Calculated properties

With r²SCAN+rVV10, we obtain for the reaction Al-O + HF → Al-F + H-O of one molecule with one Al-O bond in amorphous Al2SiO5 (at one 1.8 Å bond picked as typical, with the attacked Al bonded to 4 O, and the leaving O to 1 Si and 2 Al at angles of 92° and 138° to the bond, with the molecule beside it, before it reacts) (remark: a learned potential made the glass; other bonds change too) a distance from the attacked Al to the leaving O of 1.83 Å, a distance from the attacked Al to the molecule's F of 2.33 Å, a distance from the molecule's F to the transferred H of 1.03 Å and a distance from the leaving O to the transferred H of 2.43 Å.
Calculations on the reaction Al-O + H2 → Al-H + H-O of one molecule with one Al-O bond in Al2O3 (amorphous) (in the reaction product formed at one typical 1.78 Å bond, where the attacked Al had 5 O ligands and the departing O bound 3 Al at 129° and 136° to that bond) with r²SCAN+rVV10 (remark: a learned potential made the glass; other bonds change too; the attacked bond doesn't fully break) yield a distance from the attacked Al to the leaving O of 1.88 Å, a distance from the attacked Al to the molecule's attacking H of 1.67 Å, a distance from the molecule's attacking H to the transferred H of 3.18 Å and a distance from the leaving O to the transferred H of 1.04 Å.